Computed values

gaseous CF2=CFCH=CH2, name: 1,1,2-trifluoro-1,3-butadiene by G0W0@ωB97X-D3(BJ)//ωB97X-D3(BJ) => binding energy of occupied level 1 counted down from the HOMO, degenerate levels counted once 9.3 eV, binding energy of occupied level 2 counted down from the HOMO, degenerate levels counted once 11.9 eV, binding energy of occupied level 3 counted down from the HOMO, degenerate levels counted once 13.7 eV, binding energy of occupied level 4 counted down from the HOMO, degenerate levels counted once 14.8 eV, binding energy of occupied level 5 counted down from the HOMO, degenerate levels counted once 15.5 eV, binding energy of occupied level 6 counted down from the HOMO, degenerate levels counted once 16.1 eV